## copper (Cu) [Fm-3m], foreign Ru atom on the (111) crystal face, fcc-site adsorption of Ru on the 12.4 Å wide terraces of unreconstructed (557), A steps ({100} microfacets), 1 adatom per 7.6 Å of step
RPBE on rescaled PBEsol geometries results
μ(Ru): 2.2 μB